First-principles data

Formula, Space group, System, observed, Method, Remark, Result
AlScN2, P4/mmm, -, -, N12, -, theoretical band gap 0.59 eV
Al3InP2As2, R3m, -, -, DFT-LDA, -, volume per atom 22.3 A^3/atom
A-type yttrium oxide, P-3m1, -, "Y2O3 (cubic, Ia-3): static permittivity 15", GGA-PBEsol, -, static dielectric constant κ 19.3
Y2AlAg, Fm-3m, -, -, r²SCAN, -, formation energy per atom -0.41 eV/atom
In4Au2Ni, R-3m, fixed PdAu2In4 cell, -, GGA-PBEsol, -, frequency of the lowest Γ-point optical mode (negative values denote imaginary frequencies) 50.72 cm-1
InFe2Sc, Fm-3m, -, -, DFT-LDA, doubtful, volume per atom 14.1 A^3/atom
Nb2CP2, C2/m, -, -, vdW-DF-cx, -, formation energy per atom -0.61 eV/atom
GaCuMo4, I422, -, -, TPSS, -, average DOS within approximately ±0.2 eV of the Fermi level 0.672 states/eV per atom